{"compound": "Nb2TiSiC4", "space_group": "P3m1, No. 156", "system": "+1.5% shear strain between [1-100] and [0001]", "method": "r2SCAN", "density of states within about 0.2 eV of the Fermi energy [states/eV per atom]": 0.443, "elastic strain energy [meV/atom]": 0.520, "tangential stress [GPa]": 0.900}
{"compound": "K2NaAgF6", "space_group": "Fm-3m", "method": "SCAN", "remark": "doubtful: a missing or small moment may come from starting with too little spin, or none", "density of states within about 0.2 eV of the Fermi energy [states/eV per atom]": 0.907}
{"compound": "Ta2Ti3Mn", "space_group": "R-3m, No. 166", "method": "PBEsol", "density of states within about 0.2 eV of the Fermi energy [states/eV per atom]": 0.843}
{"compound": "Co3NiRu4", "space_group": "Im-3m, No. 229", "method": "LDA", "density of states within about 0.2 eV of the Fermi energy [states/eV per atom]": 1.735, "degree of spin polarisation around E_F [%]": -49.46, "largest local magnetic moment (spin contribution) [Bohr magnetons]": 1.031}
{"compound": "Ir2PtCu2Al3", "space_group": "Cmm2, No. 35", "method": "HSE06", "remark": "doubtful: the k-mesh, or the interpolation on it, may be too coarse", "density of states within about 0.2 eV of the Fermi energy [states/eV per atom]": 0.276}
{"compound": "Au4SrAs2", "space_group": "R-3m, No. 166", "method": "HSE06", "density of states within about 0.2 eV of the Fermi energy [states/eV per atom]": 0.129}
{"compound": "Ir2Rh3Al5", "space_group": "P4/mmm, No. 123", "method": "vdW-DF3-opt2", "density of states within about 0.2 eV of the Fermi energy [states/eV per atom]": 0.265}
{"compound": "VFeBi", "space_group": "P63/mmc, No. 194", "method": "HSE12", "remark": "doubtful: the cell isn't fully relaxed", "density of states within about 0.2 eV of the Fermi energy [states/eV per atom]": 0.248, "degree of spin polarisation around E_F [%]": -14.51, "stiffness matrix element C11 [GPa]": -1082, "stiffness matrix element C12 [GPa]": 1237, "stiffness matrix element C13 [GPa]": 118.6, "stiffness matrix element C33 [GPa]": 271.8}
{"compound": "Lu2Pd2Si", "space_group": "Immm, No. 71", "method": "r2SCAN", "remark": "doubtful", "density of states within about 0.2 eV of the Fermi energy [states/eV per atom]": 0.572}
{"compound": "MgTiCu2", "space_group": "P4/mmm, No. 123", "method": "WC", "density of states within about 0.2 eV of the Fermi energy [states/eV per atom]": 0.669, "mean Fermi velocity ⟨v_F⟩ [10⁵ m/s]": 3.755, "degree of spin polarisation around E_F [%]": 20.42, "largest local magnetic moment (spin contribution) [Bohr magnetons]": 0.269}
{"compound": "Ca2ZnSi", "space_group": "Amm2", "method": "r2SCAN-L", "density of states within about 0.2 eV of the Fermi energy [states/eV per atom]": 0.491, "mean Fermi velocity ⟨v_F⟩ [10⁵ m/s]": 3.559}
{"compound": "BaRh3B2", "space_group": "P6/mmm", "system": "+2% biaxial strain in the (0001) plane", "method": "PBEsol", "density of states within about 0.2 eV of the Fermi energy [states/eV per atom]": 0.286, "elastic strain energy [meV/atom]": 13.09, "direction-averaged in-plane stress σ_ip (positive for tension) [GPa]": 7.479}
{"compound": "Ba5In", "space_group": "P4/mmm, No. 123", "system": "-1.2% biaxial strain in the (100) plane", "method": "HSE06", "density of states within about 0.2 eV of the Fermi energy [states/eV per atom]": 1.188, "elastic strain energy [meV/atom]": 1.420, "direction-averaged in-plane stress σ_ip (positive for tension) [GPa]": -0.299}
{"compound": "InAlGa2N3As", "space_group": "Pm, No. 6", "method": "PBEsol", "density of states within about 0.2 eV of the Fermi energy [states/eV per atom]": 0.085}
{"compound": "ScTiAg8", "space_group": "P4/m", "method": "optB88-vdW", "density of states within about 0.2 eV of the Fermi energy [states/eV per atom]": 0.338}
{"compound": "Hf2BSe", "space_group": "R3m, No. 160", "method": "HSE06", "density of states within about 0.2 eV of the Fermi energy [states/eV per atom]": 0.327, "mean Fermi velocity ⟨v_F⟩ [10⁵ m/s]": 5.396}